Simulation summary

compound, theory, remark, "log10 of the reverse rate constant in s⁻¹ at 300 °C, per site at unit coverages"
the reaction HfCp2N* → HfCp2* + N* on Hf/N-terminated HfN(100), harmonic transition-state theory on optB88-vdW//rev-vdW-DF2, "the same calculation in rev-vdW-DF2 missed its lab check on barriers; the barrier may be far too high, as the path may not begin at the reactant's lowest pose", 8.8